DFT results

Crystal, Space group, Case, Theory, WF [eV]
rhombohedral RhZr₂B₅(0001), R3̄m, -, DFT (r2SCAN), 5.21
AuHf3N2, P63/mmc, (10-12) surface, DFT (r2SCAN), 3.50
trigonal Ir₆Tb₂Ba(0001), P3̄m1, -, DFT (r2SCAN), 2.19
rhombohedral ZrCsTe₂(101̄4), R3̄m, -, r2SCAN+rVV10, 2.83
monoclinic NH₄Mo₆S₁₂·3NH₃(010), Pc, -, r2SCAN+rVV10, 2.09
rhombohedral Al₂Ti₃N₂(101̄7), R3̄m, -, r2SCAN+rVV10, 3.63
monoclinic Ti₃Hf₃C₂N₃(131), P2₁/m, -, DFT (r2SCAN), 3.12
hexagonal W₄HfC₅(101̄0), P6₃/mmc, -, DFT (r2SCAN), 4.54